First-principles data

crystal  case  method  remark  mass-weighted displacement ΔQ between the charge states (+1/0) [amu^½ Å]  largest displacement of an atom between the charge states (+1/0) [Å]
cubic GaSb  vacant antimony site, net magnetization 0 μB (q = +1), 1 μB (q = 0)  HSE06 hybrid DFT  one charge is never the lowest (negative U)  6.90  0.73